Simulation summary

When Ni5Al3 (space group Cmmm) (0.2 at.% excess Al, with the a axis shorter than b) is calculated with RPBE + dilute-defect thermodynamics (remark: the same calculation in r2SCAN missed its lab check on diffusion in compounds), the effective activation energy at 300 °C of diffusion by the Ni vacancy, formation plus migration (along a) is 1.98 eV and the effective activation energy at 300 °C of diffusion by the Ni interstitial, formation plus migration (along a) is 4.07 eV. We ran r2SCAN + dilute-defect thermodynamics on dinickel silicide (space group #62) (Ni-rich by 0.2 at.%) (remark: this method missed its lab check on diffusion in compounds) and found that its effective activation energy at 300 °C of diffusion by the Ni vacancy, formation plus migration (along c) is 2.29 eV, its effective activation energy at 300 °C of diffusion by the Si antisite-vacancy pair, formation plus migration (along c) is 5.68 eV, its effective activation energy at 300 °C of diffusion by the Ni interstitial, formation plus migration (along c) is 3.35 eV and its effective activation energy at 300 °C of diffusion by the Si interstitial, formation plus migration (along c) is 5.83 eV. We ran r2SCAN + dilute-defect thermodynamics on trinickel silicide (space group #221) (Si-rich by 0.2 at.%) (remark: this method missed its lab check on diffusion in compounds; uses lower magnetic states in which it wasn't relaxed) and found that its effective activation energy at 300 °C of diffusion by the Ni vacancy, formation plus migration is 2.33 eV, its effective activation energy at 300 °C of diffusion by the Si vacancy, formation plus migration is 5.07 eV, its effective activation energy at 300 °C of diffusion by the Ni antisite-vacancy pair, formation plus migration is 6.74 eV, its effective activation energy at 300 °C of diffusion by the Si antisite-vacancy pair, formation plus migration is 2.21 eV, its effective activation energy at 300 °C of diffusion by the divacancy, formation plus migration is 4.83 eV and its effective activation energy at 300 °C of diffusion by the Ni interstitial, formation plus migration is 4.07 eV.